First-principles data

CrWCN in P3m1, (11-20)-oriented surface, film thickness 7.0 Å
functional: DFT-r2SCAN
workfunction: 4.7 eV

ThSb, thin film exposing the (110) face, ca. 11 Å thick, outermost thorium exchanged for gadolinium
functional: DFT-r2SCAN
workfunction: 3.8 eV

NbAu4, thin film exposing the (0001) face, approx. thickness: 12 Å, orientation: {111} (parent cubic basis), substitution: Ni for outermost Au
functional: WC
workfunction: 4.9 eV

Ru2PtNiAl4 in P4/mmm, (1 1 0)-oriented surface, film thickness 10.6 Å
functional: vdW-DF3-opt1
workfunction: 5.1 eV

SrLa2Sn2 in P4/mbm, (1 0 0)-oriented surface, film thickness 13.5 Å
functional: SG4
workfunction: 3.4 eV

TaMoS2Se2 in P2/m, 2D form, 3-layer slab
functional: r2SCAN+D3(BJ)
remark: doubtful
workfunction: 6.0 eV

Zr2Ni2In in Cmmm, (1 1 0)-oriented surface, film thickness 11.3 Å
functional: WC
workfunction: 3.3 eV

Ti3RuZn2, thin film exposing the (101) face, approx. thickness: 9 Å, orientation: {310} (parent cubic basis), substitution: Zr for outermost Ti
functional: DFT-PBEsol
workfunction: 3.7 eV

AuAg4Sn, thin film exposing the (010) face, ~9 Å thick, indexed on the ordered crystal's axes, outermost Sn replaced by Sb
functional: PBEsol+D3
workfunction: 4.5 eV

CaLaSe2 in I41/amd, (001) surface, 17.8 Å film
functional: DFT (LDA)
remark: doubtful
workfunction: 2.7 eV

Al, thin film exposing the (0001) face, ca. 14 Å thick, outermost aluminum exchanged for titanium
functional: DFT (LDA)
workfunction: 4.7 eV

Y2Pt6Si in C2/m, (110) surface, 9.5 Å film
functional: vdW-DF3-opt1
workfunction: 4.1 eV

Ca4Pt3 in R-3m, (10-11)-oriented surface, film thickness 12.4 Å
functional: DFT-HSE06
workfunction: 2.6 eV

PtTa2Se6 in C2/m, 2D form, 1 ML
functional: HSE06+D3(BJ)
remark: doubtful
workfunction: 5.1 eV

Zr2GaN in R3m, (11-20) surface, 8.1 Å film
functional: r2SCAN+SOC
workfunction: 3.0 eV

BaPt in P6_3/mmc, (11-20)-oriented surface, film thickness 7.5 Å
functional: DFT-HSE06
remark: doubtful
workfunction: 2.2 eV

TaFeB in P-62m, (10-10)-oriented surface, film thickness 5.1 Å
functional: DFT-PBEsol
workfunction: 3.9 eV

LaIrGe2Si in I4mm, (1 0 0)-oriented surface, film thickness 6.6 Å
functional: DFT-HSE06
workfunction: 4.1 eV

KVSe2 in P63/mmc, (11-20) surface, 3.5 Å film
functional: optPBE-vdW
remark: doubtful: the cells may differ in a second way, such as a distortion that only some of them made, so their differences needn't come from the stated change
workfunction: 3.6 eV

CaFe2SiP in I4mm, (1 0 0)-oriented surface, film thickness 7.7 Å
functional: DFT-HSE06
remark: doubtful
workfunction: 3.8 eV

Ba5Mg4Ga, thin film exposing the (110) face, approx. thickness: 9 Å, orientation: {110} (parent cubic basis), substitution: Ge for outermost Ga
functional: DFT-r2SCAN
workfunction: 2.5 eV

La2Fe2Al2C in C2/m, (0 1 0)-oriented surface, film thickness 10.5 Å
functional: DFT-r2SCAN
workfunction: 3.5 eV

ScO in R-3m, (11-20)-oriented surface, film thickness 4.9 Å
functional: r2SCAN+D3(BJ)-ATM
workfunction: 2.9 eV

ZrVTe4 in P2/m, sheet, 1 layer
functional: DFT (LDA)
workfunction: 5.1 eV

Mn3Ga2Al2, thin film exposing the (100) face, ~8 Å thick, indexed on the ordered crystal's axes, outermost Al replaced by Tl
functional: vdW-DF-cx
workfunction: 4.4 eV

MgHf4Zn5 in P4/mmm, (1 1 0)-oriented surface, film thickness 9.1 Å
functional: DFT-r2SCAN
workfunction: 4.2 eV

Hf2TaMoSi2 in Pmc2_1, (0 1 0)-oriented surface, film thickness 16.5 Å
functional: DFT-HSE06
workfunction: 4.0 eV

Mn4Al3, thin film exposing the (001) face, around 10 Å thick, {100} surface in the parent cubic setting
functional: mBEEF
workfunction: 3.7 eV

YScSb in P4/nmm, (1 0 0)-oriented surface, film thickness 4.3 Å
functional: HSE03
workfunction: 3.4 eV

Ni3GeSe4 in I-42m, (1 0 0)-oriented surface, film thickness 13.4 Å
functional: vdW-DF-cx
workfunction: 4.8 eV

RhCoZnSn in F-43m, (1 1 0)-oriented surface, film thickness 8.6 Å
functional: HISS
remark: doubtful
workfunction: 4.8 eV

YZrAs, (100) film, about 8 Å thick (on the ordered crystal's own axes)
functional: PBEsol+U
workfunction: 3.6 eV